Task: estimate the r²SCAN+rVV10 result for Cu2CSe3 in Cmc21.
Answer: ρ 5.70 g/cm^3, formation energy with respect to competing phases 57 meV per atom, atomisation energy per atom 4.09 eV per atom and density of states at the Fermi level 0.43 per eV per atom

Task: estimate the r2SCAN meta-GGA result for CRu7 in R-3m.
Answer: total magnetic moment per atom 0.00 μ_B/atom

Task: estimate the r2SCAN meta-GGA result for AsNaO5Tc in Pna2_1.
Answer: total magnetic moment per atom 0.00 μ_B/atom

Q: What does DFT (r²SCAN) give for Fe2O4Pb in P1 (start: r²SCAN)?
A: The r2SCAN mean-field band gap underlying one-shot GW is 2.48 eV.

Task: estimate the r2SCAN meta-GGA result for zinc tin diphosphide in Pna2_1.
Answer: ΔHf -0.27 eV per atom
When ZnSnP2 (I-42d) is measured, the formation enthalpy is -86.6 kJ/mol.

Task: estimate the r2SCAN meta-GGA result for La2Co2GeSi in P4mm.
Answer: V/N 20.5 Å³/atom

Task: estimate the r2SCAN meta-GGA result for Al2Co in Fm-3m.
Answer: total magnetic moment per atom 0.00 μ_B/atom

Task: estimate the r²SCAN+rVV10 result for O4SnTe in Pna2_1.
Answer: ρ 6.81 g/cm^3, formation energy with respect to competing phases 126 meV per atom and atomisation energy per atom 4.31 eV per atom

Task: estimate the r2SCAN meta-GGA result for PdS6V2 in P-31m (remark: the magnetic order is undecided).
Answer: maximum local moment m_max 1.10 μ_B, magnetisation μ0M 0.13 T, unsigned degree of spin polarisation at EF 97 % and energy change from FM to the most stable non-FM ordering 4 meV per magnetic atom

Q: What does r2SCAN meta-GGA give for LuTcN3 in Pnma?
A: The ΔHf is -0.70 eV per atom.

Task: estimate the r²SCAN+rVV10 result for HfLaO6Sb in P-1.
Answer: ΔHf -3.04 eV per atom

Task: estimate the r2SCAN meta-GGA result for Al3CuO6 in Cm.
Answer: total magnetic moment per atom 0.00 μ_B/atom

Task: estimate the r²SCAN+U result for cobalt metaborate in P1.
Answer: ΔHf -2.27 eV per atom

Task: estimate the r²SCAN+U result for Cu5FeIn6O13 in P-6m2.
Answer: E(lowest collinear) − E(spin spiral) 11.2 meV per magnetic atom, spin-spiral rotation angle per unit length 725 ° per nm, spin-spiral wavelength λ 5 Å and angle away from parallel or antiparallel alignment for the spiral's nearest rotating spins 60 °

Q: What does r²SCAN+U give for Al2CaMnO6 in P2_1?
A: The ΔHf is -2.97 eV per atom.

Task: estimate the r2SCAN meta-GGA result for Co2FeMg in R-3m.
Answer: modulus of rigidity 63 GPa and Young's modulus E 163 GPa

Q: What does r2SCAN meta-GGA give for Mo2O7Sr2 in R3m?
A: The total magnetic moment per atom is 0.18 μ_B/atom.

Q: What does r2SCAN meta-GGA give for HfZn in Pm-3m (no spin)?
A: The V/N is 17.6 Å³/atom.

Q: What does r2SCAN meta-GGA give for C2Cr5Se in Cmmm?
A: The ρ is 5.77 g/cm^3, the formation energy with respect to competing phases is 211 meV per atom, the atomisation energy per atom is 4.37 eV per atom and the density of states at the Fermi level is 0.27 per eV per atom.

Q: What does r²SCAN+U give for LaNi2NO5 in P-1?
A: The ρ is 5.15 g/cm^3, the formation energy with respect to competing phases is 66 meV per atom and the density of states at the Fermi level is 0.23 per eV per atom.

Task: estimate the r²SCAN+U result for Ca3ZnCoO6 in Cc.
Answer: ΔHf -2.32 eV per atom

Task: estimate the r2SCAN meta-GGA result for Bi6RhO12 in R-3.
Answer: V/N 14.9 Å³/atom

Q: What does r2SCAN meta-GGA give for B6LaMnV in Imm2?
A: The maximum local moment m_max is 2.34 μ_B, the magnetisation μ0M is 0.35 T, the unsigned degree of spin polarisation at EF is 5 % and the energy change from FM to the most stable non-FM ordering is 37 meV per magnetic atom.

Q: What does r²SCANh give for AsLiMn in P4/nmm?
A: The ΔHf is -0.74 eV per atom.